First-principles data

- Y3Au2Al7 in R-3m, Li substituting for Au, 16.7% Li: PBEsol density of states within about 0.4 eV of the Fermi energy 0.375 states/eV per atom
- CaF2-type cobalt disilicide, Mg incorporated on the Si sublattice, sublattice concentration 1/16: BEEF-vdW density of states within about 0.4 eV of the Fermi energy 0.449 states/eV per atom